Simulation summary

YIn3S6 (P21/m), T/K = 600 | r²SCAN | phonon thermal conductivity along the a axis 0.94 W/m·K | lattice thermal conductivity along the b axis 1.1 W/m·K | κ_lat (c axis) 0.66 W/m·K
MgMo2O2(PO4)2 (P-1) | r2SCAN+U | average on-site force constant of Mg 172 N/m | average on-site force constant of Mo 454 N/m | average on-site force constant of P 988 N/m | average on-site force constant of O 327 N/m
BaPtV2O8 (C2/m) | r²SCAN | ion-clamped dielectric constant 4.54 | ionic part of the relative permittivity 6.08 | optical refractive index 2.13 | optical birefringence 0.239 | below-gap reflectance 0.131 | electronic polarizability αe 23.5 Å³ per formula unit
BiGa2BO6 (C2/c), holes | r2SCAN + SOC | absolute Seebeck coefficient S(T = 300 K) at doping level N = 1e+18 cm⁻³ 658 uV/K | absolute Seebeck coefficient S(T = 300 K) at doping level N = 1e+19 cm⁻³ 460 uV/K | absolute Seebeck coefficient S(T = 300 K) at doping level N = 1e+20 cm⁻³ 265 uV/K | absolute Seebeck coefficient S(T = 300 K) at doping level N = 1e+21 cm⁻³ 98 uV/K
silicon monotelluride (SiTe) (Cm) | HSE06 + SOC | intrinsic carrier concentration at 600 K 1.4e+16 cm⁻³ | intrinsic carrier concentration at 900 K 5.7e+17 cm⁻³
BIBO (BiBO), holes | HSE06 + SOC | absolute Seebeck coefficient S(T = 600 K) at doping level N = 1e+18 cm⁻³ 710 uV/K | absolute Seebeck coefficient S(T = 600 K) at doping level N = 1e+19 cm⁻³ 511 uV/K | absolute Seebeck coefficient S(T = 600 K) at doping level N = 1e+20 cm⁻³ 314 uV/K | absolute Seebeck coefficient S(T = 600 K) at doping level N = 1e+21 cm⁻³ 128 uV/K
CaV2O(PO4)2 (Pnma) | r2SCAN+U (remark: without LO-TO splitting) | highest phonon wavenumber at q = 0 (without LO–TO splitting) 1227 cm^-1
Ruddlesden-Popper strontium orthostannate (I4/mmm) | r²SCAN | highest infrared-active longitudinal optical mode frequency 775 cm^-1
BiAuO2 (P21/m) | r2SCAN+rVV10 | average on-site force constant of Bi 179 N/m | average on-site force constant of Au 203 N/m | average on-site force constant of O 168 N/m
ScTe4 (P4/mcc) | PBEsol + SOC | RMS Fermi speed 0.56 ×10⁶ m/s | ω_log 11 meV | Allen–Dynes root-mean-square phonon frequency ω2 14 meV | λ⟨ω²⟩ 77 meV² | phonon energy ħω where cumulative λ(ω) reaches λ/2 10 meV | highest phonon energy ħω_max 30 meV
CaAu2F12 (C2), electrons | HSE06 + SOC (remark: The electrons are so heavy that they may hop rather than move in bands, which the calculation assumes) | absolute Seebeck coefficient S(T = 600 K) at doping level N = 1e+18 cm⁻³ -797 uV/K | absolute Seebeck coefficient S(T = 600 K) at doping level N = 1e+19 cm⁻³ -599 uV/K | absolute Seebeck coefficient S(T = 600 K) at doping level N = 1e+20 cm⁻³ -400 uV/K | absolute Seebeck coefficient S(T = 600 K) at doping level N = 1e+21 cm⁻³ -203 uV/K
Cu2MgSiSe4 (I-42m), holes | r2SCAN + SOC | maximum S²σ/τ at room temperature for abs(S) ≥ 100 μV/K 13 ×10¹⁰ W/(m K² s)
YVS3 (Pnma), T/K = 600 | r²SCAN | lattice thermal conductivity κL 1.5 W/m·K | phonon thermal conductivity of the isotopically pure crystal 1.5 W/m·K | lattice thermal conductivity at a grain size of 100 nm 1.3 W/m·K | lattice heat diffusivity 0.73 mm²/s | isochoric heat capacity per unit volume 2.10 MJ/(m³ K) | heat-capacity-weighted anharmonic linewidth (% of frequency) 4.0
Cs6PbS4 (P63mc) | r2SCAN+rVV10 | average on-site force constant of Cs 29 N/m | average on-site force constant of Pb 90 N/m | average on-site force constant of S 43 N/m
CdSnAsP (I212121), holes | HSE06 + SOC | absolute Seebeck coefficient S(T = 300 K) at doping level N = 1e+18 cm⁻³ 425 uV/K | absolute Seebeck coefficient S(T = 300 K) at doping level N = 1e+19 cm⁻³ 247 uV/K | absolute Seebeck coefficient S(T = 300 K) at doping level N = 1e+20 cm⁻³ 112 uV/K | absolute Seebeck coefficient S(T = 300 K) at doping level N = 1e+21 cm⁻³ 43 uV/K
CuPtRhS4 (Imma) | r2SCAN + SOC (remark: The undoped crystal's own electrons and holes change the coefficient by 10 μV/K or more up to 10¹⁹ per cm³ at 600 K and up to 10²⁰ at 900 K, and the second set's often at heavier doping and lower temperature too. Those values, of which some even have their sign reversed, hang on the gap, and on giving electrons and holes the same relaxation time. r2SCAN usually makes a gap too narrow. HSE06 gives these bands a gap of 1.32 eV) | intrinsic thermopower at 600 K with a scattering rate proportional to the density of states -580 uV/K | intrinsic thermopower at 900 K with a scattering rate proportional to the density of states -396 uV/K
AgMg2GaTe4 (I-42m) | r2SCAN+rVV10 | rms atomic displacement of silver per Cartesian direction at 0 K 0.054 Å | rms atomic displacement of magnesium per Cartesian direction at 0 K 0.064 Å | rms atomic displacement of gallium per Cartesian direction at 0 K 0.047 Å | rms atomic displacement of tellurium per Cartesian direction at 0 K 0.043 Å
SrYO(BO3) (Pnma), electrons | r2SCAN + SOC | absolute Seebeck coefficient S(T = 600 K) at doping level N = 1e+18 cm⁻³ -516 uV/K | absolute Seebeck coefficient S(T = 600 K) at doping level N = 1e+19 cm⁻³ -321 uV/K | absolute Seebeck coefficient S(T = 600 K) at doping level N = 1e+20 cm⁻³ -146 uV/K | absolute Seebeck coefficient S(T = 600 K) at doping level N = 1e+21 cm⁻³ -59 uV/K
Ni3PdO6 (R3), at 600 K | r2SCAN+U | median free path ℓ of the phonons that carry heat 30 nm | κ-weighted median phonon speed 3.7 km/s | median relaxation time of heat-carrying phonons 6.1 ps
BaTi2O5 (C2), holes | HSE06 + SOC | absolute Seebeck coefficient S(T = 900 K) at doping level N = 1e+18 cm⁻³ 745 uV/K | absolute Seebeck coefficient S(T = 900 K) at doping level N = 1e+19 cm⁻³ 547 uV/K | absolute Seebeck coefficient S(T = 900 K) at doping level N = 1e+20 cm⁻³ 348 uV/K | absolute Seebeck coefficient S(T = 900 K) at doping level N = 1e+21 cm⁻³ 153 uV/K
stannite-type copper zinc silicon sulfide | r²SCAN | largest component of the Pockels tensor 0.85 pm/V | largest EO figure of merit n³r 15.1 pm/V | maximum electro-optic figure of merit n³r/ε (ε along the field) 1.62 pm/V
Ru2Ge3 (Pbcn) | r2SCAN + SOC (remark: The undoped crystal's own electrons and holes change the coefficient by 10 μV/K or more up to 10¹⁸ per cm³ at 600 K and up to 10¹⁹ at 900 K, and the second set's often at heavier doping and lower temperature too. Those values hang on the gap, and on giving electrons and holes the same relaxation time. In the DFT code and without spin-orbit coupling, HSE06 gives these bands a gap of 0.87 eV) | intrinsic Seebeck coefficient along the c axis at room temperature 134 uV/K | intrinsic Seebeck coefficient along the c axis at 600 K 30 uV/K | intrinsic Seebeck coefficient along the c axis at 900 K -25 uV/K
BiScIn2O6 (R3), T/K = 600 | r²SCAN | median free path ℓ of the phonons that carry heat 30 nm | κ-weighted median phonon speed 2.6 km/s | median relaxation time of heat-carrying phonons 9.2 ps
NaHg2O2I (P6222) | r2SCAN + SOC | relaxation-time-normalized electrical conductivity of the undoped crystal parallel to the a axis at 900 K 0.00040 ×10¹⁸ per Ω m s | intrinsic σ/τ along c at 900 K 0.00013 ×10¹⁸ per Ω m s